formula, space group, case, functional, result
ordered In₀.₅Ga₀.₅P₀.₂₅Sb₀.₂₅As₀.₅, "C2, #5", +1% uniaxial strain along [010], DFT-PBE, atomic volume 27.3 Å³ per atom
YSc3P4, R-3m, -, DFT-PBEsol, atomic volume 19.1 Å³ per atom
C₃NbTaW, "P3m1, #156", "-1.5% biaxial strain in the (0001) plane, other dimensions held", DFT-r2SCAN, electronic density of states near the Fermi level (within about 0.2 eV) 0.379 states/eV per atom; strain-induced change in total energy 12.59 meV per atom; mean in-plane stress (negative in compression) -12.73 GPa
Mg2ZnO3, P-3m1, +1.2% biaxial strain in the (0001) plane, MACE-MPA-0 (machine-learned potential), atomic volume 10.0 Å³ per atom
ordered Sn₀.₅Si₀.₅O₂, "Cmmm, #65", +1% biaxial strain in the (001) plane, DFT-PBEsol, atomic volume 10.1 Å³ per atom
GdPb₂Ru₂, "I4/mmm, #139", -, DFT-r2SCAN, calculated bandgap energy 0.00 eV
Al₃B₃N₄P₂, "Amm2, #38", -, PET-OMat-S+D3(BJ) (machine-learned potential), atomic volume 13.2 Å³ per atom
ordered Hf₀.₂₅Ti₀.₇₅O₂, "C2/m, #12", +4.5% biaxial strain in the (100) plane, DFT-PBEsol, strain-induced change in total energy 43.45 meV per atom; mean in-plane stress (negative in compression) 14.41 GPa
platinum dialuminide, "Fm3̄m, #225", on the lattice of PtIn2, DFT-PBE, electronic density of states near the Fermi level (within about 0.2 eV) 0.468 states/eV per atom; Fermi-surface average of vF 9.096 10⁵ m/s; GH 26.57 GPa; Young's modulus (Voigt–Reuss–Hill average) 60.89 GPa; elastic stiffness constant C11 57.95 GPa; elastic stiffness constant C12 14.01 GPa
Br₂Ni₂OS, "Pmm2, #25", -, DFT (LDA), electronic density of states near the Fermi level (within about 0.2 eV) 0.551 states/eV per atom; spin polarisation in the vicinity of the Fermi level 7.57 %; max. atomic spin moment ms 0.202 μ_B
Sr2MnN2F2, I4/mmm, at 10 GPa, SevenNet-l3i5 (machine-learned potential), atomic volume 13.4 Å³ per atom
CHf₂N₄Zr₃, "I4mm, #107", -1% uniaxial strain along [110], DFT-PBE, electronic density of states near the Fermi level (within about 0.2 eV) 0.305 states/eV per atom; strain-induced change in total energy 1.949 meV per atom; axial stress under uniaxial loading (tensile positive) -5.296 GPa